Simulation summary

| Compound | Symmetry | Case | Method | Enthalpy of solution of Al substituting for Si [eV] | Heat of solution of aluminum on the silicon sublattice at the solubility limit [eV] | ΔV per Al-for-Si substitution [Å3] |
|---|---|---|---|---|---|---|
| tetragonal IrLaSi₃ | I4mm | single aluminum impurity atom | r2SCAN | -0.51 | -0.04 | 3.0 |